wurtzite GaN (P6_3mc), nearest-neighbor Li_Ga–S_N pair, charge 0, spin 1/2, about Cs symmetry, nucleus: Ga with 4 N at 1.92 to 1.97 Å, 1.97 Å from the atom with the most spin by HSE06 hybrid DFT (remark: the isotropic part lacks core polarization) -> principal ⁶⁹Ga hyperfine value (smallest in size) -87.6 MHz, principal ⁶⁹Ga hyperfine value (middle in size) -96.9 MHz, principal ⁶⁹Ga hyperfine value (largest in size) -98.3 MHz